[GW (G₀W₀@r²SCAN)] tin iodide SnI2 (Pnma, #62), start: r²SCAN: calculated energy band gap = 3.14 eV; vs measured: SnI2 (C2/m): band gap = 2.4 eV
[PBEsol+DMFT at 600 K] defect chalcopyrite MnGa2Se4: proportion of states on the magnetic ions at that gap's poorer edge = 0.0 %